Computed values

With PET-OMat-S (machine-learned potential), we obtain for In6N5As (space group P31m) a cell volume per atom of 17.8 Å³/atom.
Calculations on Ta2CSeS (space group Cm, No. 8) with rVV10 yield a cell volume per atom of 17.1 Å³/atom.
With r2SCAN+SOC, we obtain for Ti3NbGa2N2 (space group P3m1) a cell volume per atom of 13.2 Å³/atom.
With r2SCAN, we obtain for InGaN2 (space group R3m, No. 160) a cell volume per atom of 13.5 Å³/atom.
With vdW-DF-cx, we obtain for RbKAgSb (space group Ama2, No. 40) a cell volume per atom of 35.1 Å³/atom.
Calculations on LuCaPO (space group R-3m) with r2SCAN yield a cell volume per atom of 19.8 Å³/atom.
Calculations on Mg2CdZnO4 (space group Cm, No. 8) ((001) biaxial strain, ε = +1%) with r2SCAN+D3(BJ)-ATM yield a cell volume per atom of 12.9 Å³/atom.
With PBEsol, we obtain for GeSi3 (space group Cmme, No. 67) a cell volume per atom of 21.8 Å³/atom.